Formula, Symmetry, Theory, Result, lab value
monoclinic Yb2La2Te5, No. 12, DFT (r2SCAN), density 6.32 g/cm³; energy above competing phases 30 meV/atom; cohesive energy 4.41 eV/atom; states at Fermi level 0.35 per eV per atom, -
V2Au3P3, R-3m, r²SCAN+rVV10, density 10.51 g/cm³; energy above competing phases 102 meV/atom; cohesive energy 4.39 eV/atom; states at Fermi level 0.46 per eV per atom, -
triclinic NbNiYO5, No. 2, r²SCAN+U, density 5.69 g/cm³; energy above competing phases 57 meV/atom, -
alpha-molybdenum disilicide, -, DFT-PBEsol, density 6.35 g/cm³; energy above competing phases -192 meV/atom; states at Fermi level 0.08 per eV per atom, "density 6.24 g/cm³ (tetragonal, theoretical density)"
monoclinic B8O3S6, No. 5, r²SCAN+rVV10, density 2.27 g/cm³; energy above competing phases 28 meV/atom; cohesive energy 5.63 eV/atom, -
monoclinic Nb2TiMg, No. 11, DFT (r2SCAN), density 5.69 g/cm³; energy above competing phases 25 meV/atom; cohesive energy 4.79 eV/atom; states at Fermi level 1.01 per eV per atom, -
CrV2O7, I-4m2, DFT (r2SCAN), density 3.99 g/cm³; energy above competing phases 153 meV/atom; cohesive energy 5.51 eV/atom; states at Fermi level 0.10 per eV per atom, -
trigonal NbAgSrO4, No. 143, DFT (r2SCAN), density 5.72 g/cm³; energy above competing phases 81 meV/atom; cohesive energy 5.67 eV/atom, -
Sc3CHS2, R3m, r²SCAN+rVV10, density 3.60 g/cm³; energy above competing phases 15 meV/atom; cohesive energy 5.70 eV/atom, -
tetragonal Nb5K2O9, No. 123, DFT (r2SCAN), density 5.52 g/cm³; energy above competing phases 12 meV/atom; cohesive energy 6.28 eV/atom; states at Fermi level 0.23 per eV per atom, -
trigonal Cr3CsO8, No. 164, r²SCAN+U, density 3.38 g/cm³, -
monoclinic ScBaF, No. 15, DFT (r2SCAN), density 3.71 g/cm³; energy above competing phases 52 meV/atom; cohesive energy 4.35 eV/atom; states at Fermi level 0.35 per eV per atom, -